[rVV10] Ga3InSe3S in Pm (remark: without LO-TO splitting): ω_max(Γ) = 298 cm-1